When Ti2PBi (P63/mmc) is calculated with HSE06 (remark: doubtful: it includes the strain energy of another functional's geometry), the formation energy is -0.85 eV/atom.